First-principles data

Calculations on Ba3FeO9Ta2 (space group P-3m1, trigonal) with CHGNet 0.3.0 (machine-learned potential) yield a modulus of rigidity (Hill average) of 21.79 GPa, a Young's modulus (Voigt–Reuss–Hill average) of 61.90 GPa, a c11 of 184.4 GPa, a c12 of 104.6 GPa, a c13 of 94.47 GPa and a c33 of 210.3 GPa. With PET-OMat-S (machine-learned potential), we obtain for Rh3Ni2Cu (space group P3m1) a modulus of rigidity (Hill average) of 83.84 GPa, a Young's modulus (Voigt–Reuss–Hill average) of 220.9 GPa, a c11 of 342.3 GPa, a c12 of 147.1 GPa, a c13 of 128.3 GPa and a c33 of 327.7 GPa. With MACE-MPA-0 (machine-learned potential), we obtain for CaIrPtSc (space group Amm2, orthorhombic) (remark: doubtful: it relaxed to a cell whose proportions differ from the given one's by over 8%) a modulus of rigidity (Hill average) of 22.15 GPa, a Young's modulus (Voigt–Reuss–Hill average) of 60.30 GPa, a Voigt-Reuss-Hill Poisson ratio ν_VRH of 0.361, a polycrystalline longitudinal sound velocity of 3.232 km/s, an aggregate shear-wave velocity VS of 1.506 km/s and a Debye characteristic temperature from elastic data of 185.7 K. Calculations on Pb5S2Te4Zn (space group Cm, monoclinic) with PET-OMat-S (machine-learned potential) yield a modulus of rigidity (Hill average) of 5.53 GPa, a Young's modulus (Voigt–Reuss–Hill average) of 15.19 GPa, a Voigt-Reuss-Hill Poisson ratio ν_VRH of 0.374, a polycrystalline longitudinal sound velocity of 2.014 km/s, an aggregate shear-wave velocity VS of 0.902 km/s and a Debye characteristic temperature from elastic data of 93.38 K. With EAM (force field), we obtain for TiW4 (space group I4/m, tetragonal) a modulus of rigidity (Hill average) of 129.1 GPa, a Young's modulus (Voigt–Reuss–Hill average) of 329.7 GPa, a c11 of 408.3 GPa, a c12 of 149.4 GPa, a c13 of 170.6 GPa and a c33 of 417.0 GPa. Calculations on ordered SrSb1.5As0.5P (space group P1, triclinic) with PET-OMat-S (machine-learned potential) yield a modulus of rigidity (Hill average) of 16.37 GPa, a Young's modulus (Voigt–Reuss–Hill average) of 42.46 GPa, a Voigt-Reuss-Hill Poisson ratio ν_VRH of 0.297, a polycrystalline longitudinal sound velocity of 3.430 km/s, an aggregate shear-wave velocity VS of 1.843 km/s and a Debye characteristic temperature from elastic data of 199.0 K. With SevenNet-l3i5 (machine-learned potential), we obtain for AlCo3Ti2 (space group R-3m, rhombohedral) a modulus of rigidity (Hill average) of 60.23 GPa, a Young's modulus (Voigt–Reuss–Hill average) of 163.3 GPa, a c11 of 285.9 GPa, a c12 of 130.9 GPa, a c13 of 143.5 GPa and a c33 of 292.7 GPa. Calculations on NbRh8 (space group I4/mmm) with PET-OMat-S (machine-learned potential) yield a modulus of rigidity (Hill average) of 128.1 GPa, a Young's modulus (Voigt–Reuss–Hill average) of 325.5 GPa, a c11 of 437.0 GPa, a c12 of 94.61 GPa, a c13 of 178.3 GPa and a c33 of 348.1 GPa. Calculations on ordered AgAlSe0.5S1.5 (space group C2, monoclinic) with r²SCAN yield a modulus of rigidity (Hill average) of 19.45 GPa, a Young's modulus (Voigt–Reuss–Hill average) of 53.21 GPa, a Voigt-Reuss-Hill Poisson ratio ν_VRH of 0.368, a polycrystalline longitudinal sound velocity of 4.707 km/s and an aggregate shear-wave velocity VS of 2.150 km/s. With PET-MAD-S 1.6 (machine-learned potential), we obtain for CaYCu2Ga4 (space group Amm2) a modulus of rigidity (Hill average) of 44.46 GPa, a Young's modulus (Voigt–Reuss–Hill average) of 111.5 GPa, a Voigt-Reuss-Hill Poisson ratio ν_VRH of 0.254, a polycrystalline longitudinal sound velocity of 4.647 km/s, an aggregate shear-wave velocity VS of 2.669 km/s and a Debye characteristic temperature from elastic data of 338.1 K. Calculations on Cl2LiO4Sb3 (space group Amm2, orthorhombic) with SevenNet-l3i5+D3(BJ) (machine-learned potential) yield a modulus of rigidity (Hill average) of 22.76 GPa, a Young's modulus (Voigt–Reuss–Hill average) of 60.13 GPa, a Voigt-Reuss-Hill Poisson ratio ν_VRH of 0.321, a polycrystalline longitudinal sound velocity of 4.067 km/s, an aggregate shear-wave velocity VS of 2.089 km/s and a Debye characteristic temperature from elastic data of 275.6 K. With SevenNet-0 (machine-learned potential), we obtain for Si2Sr3Zn4 (space group C2/m, monoclinic) a modulus of rigidity (Hill average) of 15.42 GPa, a Young's modulus (Voigt–Reuss–Hill average) of 40.84 GPa, a Voigt-Reuss-Hill Poisson ratio ν_VRH of 0.324, a polycrystalline longitudinal sound velocity of 3.716 km/s, an aggregate shear-wave velocity VS of 1.896 km/s and a Debye characteristic temperature from elastic data of 216.4 K. With r²SCAN, we obtain for Cd5FeY (space group P4/mmm, tetragonal) (remark: not the ground state; doubtful: the run may have ended in a false, metastable or unconverged electronic or spin state) a modulus of rigidity (Hill average) of 21.78 GPa and a Young's modulus (Voigt–Reuss–Hill average) of 58.49 GPa. With PET-OMAD-S (machine-learned potential), we obtain for GaLaPd (space group P-6m2, hexagonal) (remark: doubtful: it relaxed to a cell whose proportions differ from the given one's by over 8%) a modulus of rigidity (Hill average) of 12.94 GPa, a Young's modulus (Voigt–Reuss–Hill average) of 36.67 GPa, a c11 of 119.2 GPa, a c12 of 105.0 GPa, a c13 of 54.17 GPa and a c33 of 68.81 GPa. Calculations on CoCu4Ni3 (space group Cmm2, orthorhombic) with MACE-MPA-0 (machine-learned potential) yield a modulus of rigidity (Hill average) of 68.50 GPa, a Young's modulus (Voigt–Reuss–Hill average) of 180.2 GPa, a Voigt-Reuss-Hill Poisson ratio ν_VRH of 0.316, a polycrystalline longitudinal sound velocity of 5.349 km/s, an aggregate shear-wave velocity VS of 2.777 km/s and a Debye characteristic temperature from elastic data of 410.8 K. With SevenNet-l3i5 (machine-learned potential), we obtain for Al5GaP5As (space group Pmm2) a modulus of rigidity (Hill average) of 39.73 GPa, a Young's modulus (Voigt–Reuss–Hill average) of 102.6 GPa, a Voigt-Reuss-Hill Poisson ratio ν_VRH of 0.291, a Vickers hardness (empirical model) of 5.999 GPa, a polycrystalline longitudinal sound velocity of 6.892 km/s and an aggregate shear-wave velocity VS of 3.742 km/s. Calculations on Fe2O4Sr (space group Imma, orthorhombic) with SevenNet-l3i5 (machine-learned potential) yield a modulus of rigidity (Hill average) of 47.61 GPa, a Young's modulus (Voigt–Reuss–Hill average) of 127.1 GPa, a Voigt-Reuss-Hill Poisson ratio ν_VRH of 0.335, a polycrystalline longitudinal sound velocity of 6.420 km/s, an aggregate shear-wave velocity VS of 3.200 km/s and a Debye characteristic temperature from elastic data of 449.7 K. Calculations on CaYSe2 (space group Imma) with PET-OMat-S (machine-learned potential) yield a modulus of rigidity (Hill average) of 35.87 GPa, a Young's modulus (Voigt–Reuss–Hill average) of 89.71 GPa, an ω_max(Γ) of the simulation cell of 215.2 cm-1, a total-energy difference E − E(ordered P4/mmm) of -2.967 meV/atom, a Voigt-Reuss-Hill Poisson ratio ν_VRH of 0.250 and a polycrystalline longitudinal sound velocity of 4.748 km/s. With PET-OMAD-S (machine-learned potential), we obtain for Ir5Ag (space group P4/mmm) a modulus of rigidity (Hill average) of 158.5 GPa, a Young's modulus (Voigt–Reuss–Hill average) of 400.9 GPa, a c11 of 589.2 GPa, a c12 of 134.4 GPa, a c13 of 181.0 GPa and a c33 of 408.4 GPa. Calculations on FeNbRu2 (space group P4/mmm, tetragonal) with SevenNet-0 (machine-learned potential) yield a modulus of rigidity (Hill average) of 29.64 GPa, a Young's modulus (Voigt–Reuss–Hill average) of 84.56 GPa, a c11 of 205.3 GPa, a c12 of 194.7 GPa, a c13 of 178.2 GPa and a c33 of 211.7 GPa. With PET-OMat-S (machine-learned potential), we obtain for As6O12W (space group R-3, rhombohedral) a modulus of rigidity (Hill average) of 4.48 GPa, a Young's modulus (Voigt–Reuss–Hill average) of 10.06 GPa, a c11 of 7.85 GPa, a c12 of 1.29 GPa, a c13 of 1.32 GPa and a c33 of 19.80 GPa. Calculations on Pb4Po3Te (space group Pm-3m) with PET-MAD-S 1.6 (machine-learned potential) yield a modulus of rigidity (Hill average) of 14.29 GPa, a Young's modulus (Voigt–Reuss–Hill average) of 38.05 GPa, a c11 of 102.5 GPa, a c12 of 5.12 GPa, a c44 of 4.18 GPa and a Voigt-Reuss-Hill Poisson ratio ν_VRH of 0.331. Calculations on CdCu4Zr (space group F-43m, cubic) with PET-OMat-S (machine-learned potential) yield a modulus of rigidity (Hill average) of 54.60 GPa, a Young's modulus (Voigt–Reuss–Hill average) of 141.9 GPa, a c11 of 172.2 GPa, a c12 of 90.85 GPa, a c44 of 66.53 GPa and a Voigt-Reuss-Hill Poisson ratio ν_VRH of 0.299. Calculations on In3Ga5Se5S3 (space group P3m1) with PET-OMat-S+D3(BJ) (machine-learned potential) yield a modulus of rigidity (Hill average) of 17.74 GPa, a Young's modulus (Voigt–Reuss–Hill average) of 44.74 GPa, a c11 of 83.00 GPa, a c12 of 25.48 GPa, a c13 of 12.00 GPa and a c33 of 39.08 GPa.